{"formula": "(011) face of HfO2 in the monoclinic P21/c phase", "case": "with water at a chemical potential of -1.0 eV from a free molecule's energy at 0 K, lowest termination found", "xc": "r2SCAN+rVV10", "remark": "this method missed its lab check", "surface energy [J/m²]": 1.11}
{"formula": "bcc Fe", "sg": "Im-3m", "case": "Li on Fe's site", "xc": "RPBE", "remark": "this method missed its lab check", "formation energy relative to the unstrained crystal at -1.5% hydrostatic volume strain [meV]": 19, "formation energy relative to the unstrained crystal at +1.5% hydrostatic volume strain [meV]": -26, "change in defect formation energy at -2% biaxial strain in the (110) plane [meV]": 20, "change in defect formation energy at +2% biaxial strain in the (110) plane [meV]": -44, "formation energy change ΔE_form (uniaxial stress ∥ [100], -1% strain) [meV]": 2, "formation energy change ΔE_form (uniaxial stress ∥ [100], +1% strain) [meV]": -6}